PBE predicts that tetragonal PbSnZr2Ba4O12 (#139) (remark: doubtful: it includes the strain energy of another functional's geometry) has an enthalpy of formation of -2.56 eV per atom.
r2SCAN+rVV10 gives NiCo2Si6 (Immm) (remark: doubtful: it includes the strain energy of another functional's geometry) an enthalpy of formation of -0.45 eV per atom.